Computed values

hybrid DFT (HSE06) gives the point defect Co_Si in Si (silicon) (most stable geometry for each charge state) (remark: a charge isn't stable at this strain) a change in formation energy at -2% biaxial strain in the (001) plane in the most favourable orientation (charge -2, Fermi level at the valence band top) of -224 meV and a change in formation energy at +2% biaxial strain in the (001) plane in the most favourable orientation (charge -2, Fermi level at the valence band top) of -358 meV.